Calculated properties

* wurtzite GaN (space group P63mc), Fe on Ga's site next to Mg on Ga's site, charge -1, spin 5/2, about Cs symmetry, nucleus: N with 2 Ga at 1.91 Å, 1 Fe at 1.92 Å and 1 Mg at 2.04 Å, 1.92 Å from the atom with the most spin: r2SCAN on HSE06 geometries ¹⁴N quadrupole coupling constant e²qQ/h -1.44 MHz, spin-up minus spin-down electron count in the atom's Voronoi cell 0.236 electrons
* cubic boron nitride, substitutional manganese impurity at the boron site, charge -1, spin 5/2, about Td symmetry, nucleus: N with 4 B at 1.54 to 1.57 Å, 3.99 Å from the atom with the most spin, mean of 12 alike: r2SCAN on HSE06 geometries ¹⁴N quadrupole coupling constant e²qQ/h -0.53 MHz, spin-up minus spin-down electron count in the atom's Voronoi cell 0.009 electrons
* 2H-aluminium nitride, substitutional cobalt impurity at the aluminum site, charge -1, spin 3/2, about C3v symmetry, nucleus: N with 3 Al at 1.84 Å and 1 Co at 2.03 Å, 2.03 Å from the atom with the most spin: r2SCAN on HSE06 geometries ¹⁴N quadrupole coupling constant e²qQ/h 0.39 MHz, spin-up minus spin-down electron count in the atom's Voronoi cell 0.075 electrons